Calculated properties

| Formula | Case | Functional | Remark | Initial-state Zn 1s binding-energy shift (relative to its element's mean in the defect-free film) [eV] | Initial-state Zn 1s binding-energy shift (relative to the same atom without the defect) [eV] |
|---|---|---|---|---|---|
| InGaZnO4 in the amorphous state | Zn atom (bonded to 4 O; 3.32 Å from the defect) at an O vacancy (charge +2; the missing O was bonded to 1 In and 3 Zn; nearest metals Zn at 2.0 Å, In at 2.2 Å, Zn at 2.4 Å, Zn at 2.7 Å and Zn at 3.3 Å) | DFT-r2SCAN | not checked against measurements; a learned potential made the glass; includes a lasting rearrangement of the glass; without the cell's charged background, about 0.2 eV higher per unit of positive charge; with the core hole its sign may differ | 0.08 | 0.06 |